First-principles data

In5Se (P321, #150), spin-paired calculation; r²SCAN+rVV10; formation energy -0.2 eV per atom
Cu10W8O29 (C2/m, #12); hybrid DFT (HSE06); formation energy -1.6 eV per atom
Ag3ScZrTe5 (P2_1/m, #11); r²SCAN+rVV10; formation energy -0.7 eV per atom
Ga2RuO7 (P21/c); r²SCAN+rVV10; formation energy -1.4 eV per atom